With harmonic transition-state theory on rev-vdW-DF2, we obtain for the reaction Rh(cod)* → Rh(cyclo[CH2CH2CHCHCH2CHCHCH])* + H* on Rh(100) (cod: 1,5-cyclooctadiene) (remark: this method missed its lab check on barriers) a log10 of the forward rate constant in s⁻¹ (200 °C) of 5.3, a log10 of the forward rate constant in s⁻¹ (300 °C) of 6.6, a log10 of the forward rate constant in s⁻¹ (400 °C) of 7.4 and a log10 of the backward rate constant in s⁻¹ (300 °C, per site at unit coverages) of 5.6.
With harmonic transition-state theory on r2SCAN+rVV10//rev-vdW-DF2, we obtain for the reaction Ir(C2H4)2(acac)* + O* → Ir(C2H4)2* + CH3C(O)2CHC(CH3)O* on Ir(100) (acac: acetylacetonate) (remark: the same calculation in rev-vdW-DF2 missed its lab check on barriers; the path may rise further; only an estimate, as no saddle converged) a log10 of the forward rate constant in s⁻¹ (200 °C, per site at unit coverages) of 3.1, a log10 of the forward rate constant in s⁻¹ (300 °C, per site at unit coverages) of 4.9 and a log10 of the forward rate constant in s⁻¹ (400 °C, per site at unit coverages) of 6.2.